DFT results

Formula & System & Theory & Remark & Result \\
\hline
mono-F-terminated Si(100)-(2×1) (one F bonded to each dimer atom) & etch step (*Si)2(*SiF)Si• + PF5(g) → (*Si)2(*SiF)SiF + PF4(g) (the dangling bond taking F from PF5), A = 1.18 nm² per surface cell & rev-vdW-DF2//r2SCAN+rVV10 & r2SCAN+rVV10 missed its lab check on barriers; its electronic state is in doubt; semilocal DFT tends to lower or remove radicals' barriers; the path was followed in a higher electronic state & energy barrier from the adsorbed state 0.57 eV; energy of the TS referenced to the separated reactants 0.32 eV; reverse activation energy from the adsorbed products -0.01 eV \\
amorphous Si$_{3}$N$_{4}$ with 4.3 NH$_{2}$ and 4.3 NH per 100 Å² of surface & reaction C5HF6O2* + H2O → Hhfac + OH* at a full inhibitor layer of hexafluoroacetylacetone (enol) (bound by Hhfac + NH2* → C5HO2F6* + NH3; 1.7 per nm²), slab cell with a surface area of 1.16 nm² & ωB97M-V//r2SCAN+rVV10 & r2SCAN+rVV10 missed its lab check on layers' densities and losses; its edge-sharing tetrahedra may be unusually reactive; one patch of a glass that a learned potential made; the slab has a lower form & reaction barrier from the adsorbed state 1.29 eV; transition-state energy referenced to the reactants at infinite separation 0.97 eV; ΔE, separated reactants → adsorbed products -0.57 eV; reaction energy including product desorption, relative to the separated reactants 0.40 eV; gaseous product desorption energy 0.97 eV \\
(101)-oriented α-cristobalite SiO$_{2}$ with 4.9 single surface silanol groups per square nanometer & etch step (*CH2)(*O)2SiF + HF(g) + HF(g) → (*CH2)(*O)SiF2 + *OH + HF(g) (HF breaking the Si-O back bond, with a second HF as the proton's relay; CH2 in place of one of the site's O neighbours), 1.63 nm² slab model & HSE06-D3(BJ)//r2SCAN+rVV10 & r2SCAN+rVV10 missed its lab check on barriers; a higher saddle may lie on the way & activation energy E$_{a}$ with respect to the adsorbed reactant state 1.83 eV; ΔE‡ measured from the separated reactants 0.56 eV; reverse activation energy relative to the adsorbed products 0.84 eV \\
OH/H-terminated Si$_{0.5}$Ge$_{0.5}$(100) (OH on Si and H on Ge in each dimer, alternating sides of the row) & etch step (*Ge)(*GeH)(*Si)Si(OH) + HF(g) → (*Ge)(*GeH)SiF(OH) + *SiH (HF breaking the Si-Si back bond), initial coordination shell of Si: O at 1.66 Å, Si at 2.36 Å, two Ge at 2.40 and 2.47 Å, rupture of the 2.36 Å bond, supercell area 1.22 nm² & HSE06-D3(BJ)//r2SCAN+rVV10 & r2SCAN+rVV10 missed its lab check on barriers; one random arrangement of the alloy & activation energy E$_{a}$ with respect to the adsorbed reactant state 1.93 eV; ΔE‡ measured from the separated reactants 1.27 eV; E$_{a}$,rev 2.09 eV \\